{"formula": "hydroxylated hexagonal La2O3(0001), with 10.0 OH per nm²", "case": "Zr atom (in C4H12N2Zr; bonded to 2 N, and to 3 O of the surface) of the adsorbed product of the step O-H* + O-Zr(NMe2)3* → (O)2Zr(NMe2)2* + HNMe2 (earlier: Zr(NMe2)4 binds at O-H and loses NMe2 as HNMe2), coverage 0.83 per nm²", "xc": "HSE06 ΔSCF on r2SCAN+rVV10 geometries", "remark": "not checked against measurements; one of several forms of this termination; the surface is metastable, as it has a lower form; the product may have lower forms; a little less sure, as it converged slowly; less sure for a transition metal in a compound", "Zr 3d5/2 BE shift from Zr bonded to 4 N in gaseous Zr(NMe2)4 [eV]": -1.51}
{"formula": "a-InGaZnO (In:Ga:Zn = 1:3:2)", "case": "In atom (with a share of the trapped electrons; neighbours O at 2.16, 2.25, 2.27 and 2.28 Å; nearest metal Zn at 2.72 Å; 1.8 Å from the defect) at an O vacancy (charge 0; the missing O was bonded to 2 In and 2 Zn; nearest metals Zn at 1.4 Å, In at 1.8 Å, Zn at 2.3 Å, In at 3.1 Å and Zn at 3.2 Å)", "xc": "LAK ΔSCF on r2SCAN geometries", "remark": "not checked against measurements; a learned potential made the glass", "In 3d XPS binding energy shift vs. the mean over In atoms in the defect-free film [eV]": -0.24}